- gaseous PbO2, name: lead dioxide: binary-encounter-Bethe (BEB) theory on Hartree-Fock orbitals with an ωB97M-V threshold (remark: not checked against measurements; too low, as an outer core shell is left out) total electron impact ionisation cross-section at 12 eV 0.112 Å², total electron impact ionisation cross-section at 15 eV 0.779 Å², total electron impact ionisation cross-section at 20 eV 2.19 Å², total electron impact ionisation cross-section at 30 eV 4.15 Å², total electron impact ionisation cross-section at 50 eV 5.84 Å², total electron impact ionisation cross-section at 70 eV 6.32 Å²
- gaseous Zn(NCO)2, name: bis(isocyanato)zinc: binary-encounter-Bethe (BEB) theory on Hartree-Fock orbitals with an ωB97M-V threshold (remark: not checked against measurements) total electron impact ionisation cross-section at 12 eV 0.156 Å², total electron impact ionisation cross-section at 15 eV 0.948 Å², total electron impact ionisation cross-section at 20 eV 2.50 Å², total electron impact ionisation cross-section at 30 eV 5.68 Å², total electron impact ionisation cross-section at 50 eV 8.94 Å², total electron impact ionisation cross-section at 70 eV 10.2 Å²
- gaseous RuOF3, name: trifluorooxoruthenium: binary-encounter-Bethe (BEB) theory on Hartree-Fock orbitals with an ωB97M-V threshold (remark: not checked against measurements; Hartree-Fock's electronic state may differ from DFT's) total electron impact ionisation cross-section at 12 eV 0.0114 Å², total electron impact ionisation cross-section at 15 eV 0.0874 Å², total electron impact ionisation cross-section at 20 eV 0.730 Å², total electron impact ionisation cross-section at 30 eV 3.05 Å², total electron impact ionisation cross-section at 50 eV 5.69 Å², total electron impact ionisation cross-section at 70 eV 6.86 Å²
- gaseous SiHCl2Br, name: bromodichlorosilane: binary-encounter-Bethe (BEB) theory on Hartree-Fock orbitals with an ωB97M-V threshold (remark: not checked against measurements) total electron impact ionisation cross-section at 12 eV 0.108 Å², total electron impact ionisation cross-section at 15 eV 1.42 Å², total electron impact ionisation cross-section at 20 eV 4.62 Å², total electron impact ionisation cross-section at 30 eV 8.89 Å², total electron impact ionisation cross-section at 50 eV 12.1 Å², total electron impact ionisation cross-section at 70 eV 12.6 Å²